First-principles data

Ti4WCo in Cmmm, no. 65 by EAM (force field) (remark: without LO-TO splitting) => highest phonon wavenumber at q = 0 (without LO–TO splitting) 293 1/cm
C6H6O4 in P21, no. 4, at 1 GPa by r2SCAN+D3(BJ) => longest H bond length in the first coordination shell 1.093 Å, volumetric strain -6.142 %